DFT results

At the r2SCAN+D3(BJ) level, the (11-20) surface of RbLiGeF6 (P312) (5.2 Å film) shows an electron affinity of 2.24 eV.
At the WC level, the (100) surface plane of GaB4As5 (Imm2) (thickness t = 6.9 Å) shows an ionization energy of 5.31 eV.
According to HISS, La substituting for V (site 3 of 3) in V5S8 (C2/m) (1 in 10) has a net spin moment of the cell of 16 μB and a largest spin moment on one atom of 1.933 μB.
According to LDA, the (100) surface plane of Co2LaB2 (I4/mmm) (thickness t = 7.1 Å) has a density of states within about 0.2 eV of the Fermi level of 0.754 states/eV per atom.
At the r2SCAN level, In substituting for Ge in BaPdGeSi2 (I4mm) (1 in 5) shows a substitution energy of 0.14 eV.
At the LDA level, the (100) surface plane of InScSr (P4/nmm) (thickness t = 12.3 Å) (remark: doubtful: the gap is so narrow that the bands may be crossed or inverted) shows a calculated smallest direct gap of 0.052 eV.
At the LDA level, neutral H_i in VMoTa2S8 (Pmm2) (vs. pure elements, 24 atoms/cell) (remark: doubtful: it includes the strain energy of another functional's geometry) shows a formation energy of -0.70 eV.
According to HSE06, ZrTa3Pt2Ge4 (Cm) has a density of states within about 0.4 eV of the Fermi level of 0.281 states/eV per atom.